Computed values

Au3PdPt2 in P-3m1 was studied in r²SCAN, where its theoretical band gap equals 0.0 eV.